PBEsol ΔSCF on r2SCAN+rVV10 geometries predicts that a C atom (in CH3In; bonded to 3 H and In) of the adsorbed product of the step O-H* + O-InMe2* → (O)2InMe* + CH4 (earlier: InMe3 binds at O-H and loses Me as CH4) on hydroxylated α-Al2O3(0001), with 15.3 bridging OH per nm² (coverage 0.73 per nm²) (remark: not checked against measurements; the product may have lower forms) has a core-level C 1s binding-energy shift (relative to C bonded to 3 H and In in gaseous InMe3) of -0.83 eV.

PBEsol ΔSCF on r2SCAN+rVV10 geometries predicts that a C atom (in C2H5N; bonded to 2 H and N, and to Ir of the surface) of the adsorbed product of the step NMe2* → MeN=CH2* + H* (earlier: NMe2 is adsorbed alone) on bare Ir(111) (coverage 0.98 per nm²) (remark: not checked against measurements; the product may have lower forms) has a core-level C 1s binding-energy shift (relative to C bonded to 3 H and N in gaseous HNMe2, after adding the adsorbate-free surface's work function) of -1.61 eV.

HSE06 ΔSCF on r2SCAN+rVV10 geometries predicts that a C atom (in C6H16NSi; bonded to H, N and 2 C; one of 2 alike) of reacted SiH3(NiPr2) (split into C6H16NSi (on O) and H (on Si)) on amorphous SiO₂ with 4.1 OH groups/nm² (coverage 0.69 per nm²) (remark: not checked against measurements; one small patch, and a learned potential made the glass; the surface is metastable, as it has a lower form; other products may be lower) has a core-level C 1s binding-energy shift (relative to C bonded to H, N and 2 C in gaseous SiH3(NiPr2)) of 0.20 eV.

PBEsol ΔSCF on r2SCAN+rVV10 geometries predicts that a C atom (bonded to 3 H and Al, and to Hf of the surface) of intact adsorbed AlMe3 on amorphous HfO₂ surface at a coverage of 6.7 F atoms per nm² (coverage 0.84 per nm²) (remark: not checked against measurements; one small patch, and a learned potential made the glass; the surface is metastable, as it has a lower form) has a core-level C 1s binding-energy shift (relative to C bonded to 3 H and Al in gaseous AlMe3) of -0.34 eV.